Calculations on As on Ge's site next to a vacancy of Ge in diamond-cubic Ge (space group Fd-3m) (at the measured lattice, charge 0, spin 1/2, about Cs symmetry, nucleus: Ge with 3 Ge at 2.47 to 2.48 Å, with the most spin) with r2SCAN on HSE06 geometries (remark: probably depends on the cell's size; sensitive to the k-mesh; rough, as it's sensitive to the k-mesh; the isotropic part lacks core polarization) yield an a_iso(⁷³Ge) of -152 MHz and a b(⁷³Ge) (hyperfine tensor with A∥ = a + 2b) of -13.2 MHz.
With PBEsol on HSE06 geometries, we obtain for the Mo_Ge defect in rutile germania (charge +1, spin 1/2, about D2h symmetry, nucleus: Ge with 6 O at 1.85 to 1.92 Å, 2.94 Å from the atom with the most spin, mean of 2 alike) (remark: the isotropic part lacks core polarization) an a_iso(⁷³Ge) of -63.6 MHz and a b(⁷³Ge) (hyperfine tensor with A∥ = a + 2b) of -0.96 MHz.